First-principles data

formula & symmetry & theory & mean atomic volume [Å^3/atom] \\
\hline
SrPt3C & P4mm & DFT (PBEsol) & 15.8 \\